- the reaction AlH3Cl* → AlH3* + Cl* on Cu(111): r²SCAN+rVV10//rev-vdW-DF2 (remark: this method puts whole depositions too far uphill) reaction energy (each species adsorbed separately) 0.35 eV
- TiN(100) (clean surface), reaction thiophene → C4H4S* (with its ring open), simulation cell cross-section 1.16 nm²: RPBE//r²SCAN+rVV10 (remark: not checked against measurements) reaction energy (from the separated reactants to the adsorbed products) 0.69 eV
- R-type MoS2 homobilayer with AbA BcB stacking, stacking order: bottom → top, anions: uppercase, applied field: D/ε0 out of plane, positive direction: up, geometry: fixed: r²SCAN+rVV10 (remark: not checked against measurements) out-of-plane electronic polarizability per area over ε0 (slope of the potential step against the field) 10.23 Å
- Al3Sc deposition by thermal ALD with successive Sc(C5H7O2)3, Al(CH3)3 and H2 exposures on Al3Sc(111) (mixed Al/Sc termination), doses: 10 Pa for 2 s then 100 Pa for 10 s then 100 Pa for 10 s, with 5 s purges, acac: acetylacetonate: a mean-field microkinetic model on RPBE//rev-vdW-DF2 (worse than guessing on published processes) (remark: this model missed its lab check; the model has no sink for the precursor's carbon, so any that stays limits growth; saturation is unsure, as dense layers rebuild the surface; no growth of Al3Sc; that may be false, as this functional puts deposition too far uphill) net Al growth per cycle (100 °C) 0.00 atoms/nm², net Sc growth per cycle (100 °C) 0.00 atoms/nm²